Computed values

r2SCAN gives Sr7Al12ZrO24Se2 (Cm) a net magnetic moment μ of 0.00 Bohr magnetons per atom.